tetragonal rutile SnO2, rhodium-for-tin substitution, charge -1, atom: Sn with 6 O at 2.04 to 2.09 Å, 3.2 Å from the defect | HSE06 ΔSCF on r2SCAN geometries (remark: such values missed their lab check, which had only other elements) | Sn 3d XPS chemical shift relative to the defect-free host: -0.55 eV